{"compound": "LaPd2Sb2", "space_group": "P4/nmm", "system": "(100) surface, 6.9 Å film", "method": "PBEsol", "mean nearest-neighbour distance [Å]": 2.736, "slab thickness between the outermost nuclei [Å]": 5.282, "separation of the closest pair of atoms [Å]": 2.542}